Simulation summary

LAK predicts that zirconium germanate (ZrGeO4) (Cm) has a mean electron effective mass of 0.58 m_e.
DFT (r2SCAN) gives Mo5Cr (C2/m) (uniaxial strain ∥ [010]: +1%) a volume of 15.1 Å³/atom.
DFT (PBEsol) predicts that KHg4Bi3 (P4/mmm) (ε_biax = -3% in the (001) plane) (remark: doubtful) has a density of states within about 0.2 eV of the Fermi level of 0.471 states/eV per atom.
DFT (r2SCAN) gives CaMgPH (R-3m) (ε_biax = +1% in the (0001) plane) a mean electron effective mass of 0.50 m_e.
r²SCAN+D3(BJ) gives C14H4S12 (P-1) (-1% biaxial strain in the (001) plane) a mean electron effective mass of 2.45 m_e.
hybrid DFT (HSE06) predicts that Li2GeTe3 (Imm2) has a formation energy of -0.60 eV/atom.
SevenNet-0 (machine-learned potential) predicts that Ba2SrZr2HfO9 (P-3m1) has a formation energy of -3.31 eV/atom.
TM predicts that BaNiGe2 (R-3m) has a density of states within about 0.2 eV of the Fermi level of 0.433 states/eV per atom and a mean Fermi velocity of 5.200 10⁵ m/s.
DFT (r2SCAN) gives Cd3Hg2ZnTe6 (Cm) (ε_biax = -3% in the (001) plane) a lattice constant a of 19.37 Å, a lattice constant b of 4.451 Å, a lattice constant c of 9.438 Å, a density of 6.576 g/cm³, a mean distance to the nearest neighbour of 2.750 Å and a shortest distance from Zn to its first shell of neighbours of 2.640 Å.
SOGGA11 gives W2CoPt2Si4 (P3m1) (cell parameters taken from W2CoNi2Si4) a density of states within about 0.2 eV of the Fermi level of 0.403 states/eV per atom.
PET-OMAD-S (machine-learned potential) predicts that Pt2CuZn (Pmmm) has a lowest optical phonon at the zone centre (negative if imaginary) of 84.19 cm⁻¹.
DFT (r2SCAN) gives Cr2Fe5Pd3 (P2/m) (shear strain of +2.25% between the [001] and [010] directions) (remark: doubtful: the cells may be in different spin or electronic states, so their differences needn't come from the stated change) a net magnetic moment of 2.08 μB/atom.
hybrid DFT (HSE06) gives CoMn2TaO6 (P1) (remark: doubtful: it includes the strain energy of another functional's geometry) a formation energy of -2.17 eV/atom.
hybrid DFT (HSE06) predicts that titanium tritelluride (TiTe3) (P21/m) has a density of states within about 0.2 eV of the Fermi level of 0.230 states/eV per atom.
MACE-MPA-0 (machine-learned potential) gives SnPd3Te6 (R3m) a formation energy of -0.33 eV/atom.
DFT (LDA) predicts that VMo2TaS8 (P3m1) has a density of states within about 0.4 eV of the Fermi level of 0.350 states/eV per atom, a spin polarisation near the Fermi level of -3.37 % and a largest spin moment on one atom of 0.449 μB.